- Mg2ZnCuO4 [P-6m2], 1 + 1 superlattice: PBEsol density 4.545 g/cm³, mean distance to the nearest neighbour 2.014 Å, lattice constant a 3.489 Å, lattice constant c 8.370 Å, mean distance from Zn to its 5 nearest neighbours 2.057 Å, mean distance from Cu to its 5 nearest neighbours 2.034 Å
- SnSiO4 [F-43m]: PBEsol mean electron effective mass 0.48 electron masses
- Fe2CoPt3NiRh [Pm], 2 + 2 superlattice: PBE mean distance from Ni to its 12 nearest neighbours 2.652 Å, mean distance from Rh to its 12 nearest neighbours 2.689 Å
- Pt2SeSTe2 [P3m1], 1 + 1 superlattice: LDA density of states within about 0.4 eV of the Fermi level 0.309 states/eV per atom
- ScVSi2 [Pmn2_1]: PET-OMAD-S (machine-learned potential) volume 15 Å³ per atom
- zincblende gallium monoarsenide: PBEsol density 5.301 g/cm³, mean distance to the nearest neighbour 2.450 Å, lattice constant a 5.659 Å, mean distance from As to its 4 nearest neighbours 2.450 Å [measured: density = 5.32 g/cm³ (zincblende, 300 K), a = 5.653 Å (300 K, bulk)]
- Sr2ScReO6 [Fm-3m]: r2SCAN (remark: doubtful: it includes the strain energy of another functional's geometry) formation energy -2.9 eV per atom
- NiClBr, two-dimensional crystal: LDA theoretical band gap 0.4 eV
- AgAuCu2Sn2 [P4/mmm], 2 + 2 superlattice: LDA density of states within about 0.4 eV of the Fermi level 0.338 states/eV per atom
- NbSe2, sheet, two layers, turned 180°, Se over Se: PBE+D3(BJ) work function 5.5 eV
- Co2NiCu [P2/m]: r2SCAN net magnetic moment 1.1 μB per atom
- VCrS4 [I-4], 1 + 1 superlattice: LDA (remark: doubtful: it includes the strain energy of another functional's geometry) formation energy -0.5 eV per atom
- ordered SnSe0.5S0.5 [Pmc2_1], 1 + 1 superlattice: B3PW91 theoretical band gap 1.5 eV
- Ta4Nb2C3N3 [P-62m], 2 + 2 superlattice: PBEsol density 12.48 g/cm³, mean distance to the nearest neighbour 2.209 Å, lattice constant a 5.156 Å, lattice constant c 11.41 Å, mean distance from N to its 6 nearest neighbours 2.238 Å, mean distance from C to its 6 nearest neighbours 2.230 Å
- CeLaTa2S2 [P4mm]: MS2 formation energy -0.8 eV per atom
- Cd4TeSSe2 [Cm], 1 + 1 superlattice: revPBE density of states within about 0.4 eV of the Fermi level 0.137 states/eV per atom